First-principles data

crystal; symmetry; system; theory; calculated smallest direct gap [eV]
cubic Na3SbSe4; No. 217; under an applied pressure of 3 GPa; GW (G₀W₀@PBE); 1.815
KTlAu2I4; No. 23; -3.6% biaxial strain parallel to (010); MVS; 3.247